Calculated properties

We ran DFT (r2SCAN) on monoclinic Cd4GeS6 in No. 9 and found that its bulk over shear modulus is 2.13, its longitudinal sound speed is 3.80 km/s, its transverse sound speed is 2.04 km/s, its mean sound speed is 2.28 km/s, its Debye temperature is 236 K and its minimum lattice thermal conductivity is 0.53 W/(m K). When tetragonal PtAg5Au4 in No. 123 is calculated with DFT (r2SCAN) (remark: metallic, and in good metals electrons carry most of the heat), the bulk over shear modulus is 4.27, the longitudinal sound speed is 3.47 km/s, the transverse sound speed is 1.47 km/s, the mean sound speed is 1.66 km/s, the Debye temperature is 192 K and the minimum lattice thermal conductivity is 0.54 W/(m K). We ran r²SCAN+rVV10 on orthorhombic Cs3AuCl2 in No. 71 and found that its bulk over shear modulus is 2.52, its longitudinal sound speed is 2.26 km/s, its transverse sound speed is 1.15 km/s, its mean sound speed is 1.29 km/s, its Debye temperature is 110 K and its minimum lattice thermal conductivity is 0.21 W/(m K). We ran r²SCAN+U+rVV10 on monoclinic Mn4(C2O4)(PO4)2·2H2O in No. 14 and found that its bulk over shear modulus is 2.93, its longitudinal sound speed is 5.75 km/s, its transverse sound speed is 2.79 km/s, its mean sound speed is 3.13 km/s, its Debye temperature is 414 K and its minimum lattice thermal conductivity is 1.2 W/(m K). We ran r²SCAN+rVV10 on monoclinic Ba2Ca3Bi4 in No. 14 and found that its bulk over shear modulus is 1.50, its longitudinal sound speed is 3.13 km/s, its transverse sound speed is 1.86 km/s, its mean sound speed is 2.06 km/s, its Debye temperature is 186 K and its minimum lattice thermal conductivity is 0.35 W/(m K). When cubic RhIrZnGe in No. 216 is calculated with DFT (r2SCAN) (remark: metallic, and in good metals electrons carry most of the heat), the bulk over shear modulus is 3.91, the longitudinal sound speed is 4.78 km/s, the transverse sound speed is 2.09 km/s, the mean sound speed is 2.36 km/s, the Debye temperature is 294 K and the minimum lattice thermal conductivity is 0.87 W/(m K). We ran DFT (r2SCAN) on orthorhombic K2SO4 in No. 62 and found that its bulk over shear modulus is 1.86, its longitudinal sound speed is 4.69 km/s, its transverse sound speed is 2.63 km/s, its mean sound speed is 2.92 km/s, its Debye temperature is 350 K and its minimum lattice thermal conductivity is 0.90 W/(m K). We ran DFT (r2SCAN) on orthorhombic Zn2TaN3 in No. 36 and found that its bulk over shear modulus is 2.59, its longitudinal sound speed is 5.52 km/s, its transverse sound speed is 2.79 km/s, its mean sound speed is 3.12 km/s, its Debye temperature is 400 K and its minimum lattice thermal conductivity is 1.1 W/(m K). We ran DFT (r2SCAN) on ScAg8 in I4/mmm (remark: metallic, and in good metals electrons carry most of the heat) and found that its bulk over shear modulus is 3.76, its longitudinal sound speed is 3.78 km/s, its transverse sound speed is 1.67 km/s, its mean sound speed is 1.89 km/s, its Debye temperature is 216 K and its minimum lattice thermal conductivity is 0.58 W/(m K). When Zr2MnPt in P4/mmm is calculated with DFT (r2SCAN) (remark: metallic, and in good metals electrons carry most of the heat), the bulk over shear modulus is 2.79, the longitudinal sound speed is 4.29 km/s, the transverse sound speed is 2.12 km/s, the mean sound speed is 2.38 km/s, the Debye temperature is 267 K and the minimum lattice thermal conductivity is 0.68 W/(m K). We ran r²SCAN+U on rhombohedral Pr3Mn2Sb3O14 in No. 166 and found that its bulk over shear modulus is 1.91, its longitudinal sound speed is 6.66 km/s, its transverse sound speed is 3.70 km/s, its mean sound speed is 4.12 km/s, its Debye temperature is 519 K and its minimum lattice thermal conductivity is 1.4 W/(m K). We ran DFT (r2SCAN) on cubic La5Rh3Al2 in No. 199 (remark: metallic, and in good metals electrons carry most of the heat) and found that its bulk over shear modulus is 3.67, its longitudinal sound speed is 3.64 km/s, its transverse sound speed is 1.63 km/s, its mean sound speed is 1.84 km/s, its Debye temperature is 186 K and its minimum lattice thermal conductivity is 0.45 W/(m K). When orthorhombic Y3GeN in No. 63 is calculated with DFT (r2SCAN) (remark: metallic, and in good metals electrons carry most of the heat), the bulk over shear modulus is 1.65, the longitudinal sound speed is 5.53 km/s, the transverse sound speed is 3.20 km/s, the mean sound speed is 3.55 km/s, the Debye temperature is 383 K and the minimum lattice thermal conductivity is 0.87 W/(m K). When orthorhombic BaGd2Te4 in No. 62 is calculated with r²SCAN+rVV10, the bulk over shear modulus is 2.03, the longitudinal sound speed is 3.33 km/s, the transverse sound speed is 1.82 km/s, the mean sound speed is 2.03 km/s, the Debye temperature is 183 K and the minimum lattice thermal conductivity is 0.36 W/(m K). When hexagonal Pd2BiSb in No. 187 is calculated with DFT (r2SCAN) (remark: metallic, and in good metals electrons carry most of the heat), the bulk over shear modulus is 3.75, the longitudinal sound speed is 3.72 km/s, the transverse sound speed is 1.65 km/s, the mean sound speed is 1.86 km/s, the Debye temperature is 199 K and the minimum lattice thermal conductivity is 0.50 W/(m K). When triclinic BiNiO(AsO4) in No. 2 is calculated with r²SCAN+U, the bulk over shear modulus is 1.86, the longitudinal sound speed is 4.42 km/s, the transverse sound speed is 2.47 km/s, the mean sound speed is 2.75 km/s, the Debye temperature is 347 K and the minimum lattice thermal conductivity is 0.94 W/(m K). We ran DFT (r2SCAN) on CaH4P2O8 in P-1 and found that its bulk over shear modulus is 1.72, its longitudinal sound speed is 5.84 km/s, its transverse sound speed is 3.34 km/s, its mean sound speed is 3.71 km/s, its Debye temperature is 513 K and its minimum lattice thermal conductivity is 1.5 W/(m K). We ran DFT (r2SCAN) on tetragonal CaNi2SiP in No. 107 (remark: metallic, and in good metals electrons carry most of the heat) and found that its bulk over shear modulus is 1.69, its longitudinal sound speed is 6.66 km/s, its transverse sound speed is 3.83 km/s, its mean sound speed is 4.26 km/s, its Debye temperature is 519 K and its minimum lattice thermal conductivity is 1.3 W/(m K). When orthorhombic La2Ni3Cu in No. 69 is calculated with DFT (r2SCAN) (remark: metallic, and in good metals electrons carry most of the heat), the bulk over shear modulus is 4.03, the longitudinal sound speed is 3.96 km/s, the transverse sound speed is 1.71 km/s, the mean sound speed is 1.93 km/s, the Debye temperature is 214 K and the minimum lattice thermal conductivity is 0.57 W/(m K). We ran DFT (r2SCAN) on tetragonal HfZrNi2Cu2Al2 in No. 115 (remark: metallic, and in good metals electrons carry most of the heat) and found that its bulk over shear modulus is 2.78, its longitudinal sound speed is 5.32 km/s, its transverse sound speed is 2.62 km/s, its mean sound speed is 2.94 km/s, its Debye temperature is 361 K and its minimum lattice thermal conductivity is 1.0 W/(m K). We ran DFT (r2SCAN) on orthorhombic YCuAg2 in No. 63 (remark: metallic, and in good metals electrons carry most of the heat) and found that its bulk over shear modulus is 2.72, its longitudinal sound speed is 4.16 km/s, its transverse sound speed is 2.07 km/s, its mean sound speed is 2.32 km/s, its Debye temperature is 259 K and its minimum lattice thermal conductivity is 0.65 W/(m K). We ran DFT (r2SCAN) on tetragonal YScSn in No. 139 (remark: metallic, and in good metals electrons carry most of the heat) and found that its bulk over shear modulus is 1.61, its longitudinal sound speed is 4.86 km/s, its transverse sound speed is 2.83 km/s, its mean sound speed is 3.14 km/s, its Debye temperature is 313 K and its minimum lattice thermal conductivity is 0.66 W/(m K). We ran DFT (r2SCAN) on tetragonal Cd5OS4 in No. 119 and found that its bulk over shear modulus is 4.11, its longitudinal sound speed is 4.19 km/s, its transverse sound speed is 1.79 km/s, its mean sound speed is 2.03 km/s, its Debye temperature is 212 K and its minimum lattice thermal conductivity is 0.53 W/(m K). When MnBC5O5Cl2 in Fdd2 is calculated with r²SCAN+U+rVV10, the bulk over shear modulus is 2.77, the longitudinal sound speed is 2.82 km/s, the transverse sound speed is 1.39 km/s, the mean sound speed is 1.56 km/s, the Debye temperature is 184 K and the minimum lattice thermal conductivity is 0.49 W/(m K). We ran DFT (r2SCAN) on cubic Cu6GaO8 in No. 225 and found that its bulk over shear modulus is 5.74, its longitudinal sound speed is 6.04 km/s, its transverse sound speed is 2.27 km/s, its mean sound speed is 2.58 km/s, its Debye temperature is 333 K and its minimum lattice thermal conductivity is 1.1 W/(m K). We ran DFT (r2SCAN) on tetragonal La2Zn7Al in No. 115 (remark: metallic, and in good metals electrons carry most of the heat) and found that its bulk over shear modulus is 1.94, its longitudinal sound speed is 4.46 km/s, its transverse sound speed is 2.47 km/s, its mean sound speed is 2.75 km/s, its Debye temperature is 304 K and its minimum lattice thermal conductivity is 0.72 W/(m K). We ran DFT (r2SCAN) on rhombohedral BiCu3Se3 in No. 148 and found that its bulk over shear modulus is 4.09, its longitudinal sound speed is 2.78 km/s, its transverse sound speed is 1.19 km/s, its mean sound speed is 1.35 km/s, its Debye temperature is 146 K and its minimum lattice thermal conductivity is 0.38 W/(m K). We ran DFT (r2SCAN) on tetragonal TiNiZn5 in No. 123 (remark: metallic, and in good metals electrons carry most of the heat) and found that its bulk over shear modulus is 1.98, its longitudinal sound speed is 5.13 km/s, its transverse sound speed is 2.82 km/s, its mean sound speed is 3.14 km/s, its Debye temperature is 383 K and its minimum lattice thermal conductivity is 1.0 W/(m K). When Fe2P-type Pt2Ge is calculated with DFT (r2SCAN) (remark: metallic, and in good metals electrons carry most of the heat), the bulk over shear modulus is 5.78, the longitudinal sound speed is 3.77 km/s, the transverse sound speed is 1.41 km/s, the mean sound speed is 1.60 km/s, the Debye temperature is 192 K and the minimum lattice thermal conductivity is 0.59 W/(m K). We ran DFT (r2SCAN) on HgVTeO6 in C2/c and found that its bulk over shear modulus is 1.76, its longitudinal sound speed is 4.15 km/s, its transverse sound speed is 2.36 km/s, its mean sound speed is 2.62 km/s, its Debye temperature is 329 K and its minimum lattice thermal conductivity is 0.88 W/(m K). We ran r²SCAN+U+rVV10 on orthorhombic VOCl in No. 59 and found that its bulk over shear modulus is 1.52, its longitudinal sound speed is 4.92 km/s, its transverse sound speed is 2.91 km/s, its mean sound speed is 3.22 km/s, its Debye temperature is 378 K and its minimum lattice thermal conductivity is 0.93 W/(m K). We ran DFT (r2SCAN) on orthorhombic YAu3 in No. 59 (remark: metallic, and in good metals electrons carry most of the heat) and found that its bulk over shear modulus is 3.99, its longitudinal sound speed is 3.24 km/s, its transverse sound speed is 1.40 km/s, its mean sound speed is 1.58 km/s, its Debye temperature is 174 K and its minimum lattice thermal conductivity is 0.46 W/(m K).